DFT-LDA predicts that Zn2SnS3 in P3m1 (remark: doubtful: the gap is so narrow that the bands may be inverted) has a me* of 0.58 mₑ.